First-principles data

vdW-DF-C09 run on tetragonal Pt4AgTe8 (I-4m2, tetragonal), phosphorus on the tellurium site (P_{Te}) (4-fold site), 1 out of 16 (remark: doubtful: it includes the strain energy of another functional's geometry) finished: substitution energy = -0.07 eV
optB88-vdW run on HfZn3Ga3 (R-3m), Pb substituting for Ga, 1 in 12 finished: substitution energy = 1.14 eV
DFT-PBEsol run on tetragonal Ba4BiSe2 (I41/amd, tetragonal), iodine on the selenium site (I_{Se}), 1 out of 8 finished: substitution energy = 1.02 eV
MACE-MPA-0 (machine-learned potential) run on Cu2ZnSiSe4 (Pmn21), Mn substituting for Si, 1 in 4 finished: substitution energy = 0.27 eV